Compound  System  Theory  Remark  Typical W–W nearest-neighbor distance [Å]  Typical nearest-neighbour distance from W to Ru [Å]  Typical nearest-neighbour distance from W to C [Å]  Typical Ru–Ru nearest-neighbor distance [Å]  Typical nearest-neighbour distance from Ru to C [Å]  Typical C–C nearest-neighbor distance [Å]
amorphous phase of Ru36W24C40  structure obtained by quenching the liquid  GGA-PBEsol  some light atoms bonded to each other; not fully relaxed; a learned potential made the glass  2.82  2.65  2.08  2.66  2.02  2.76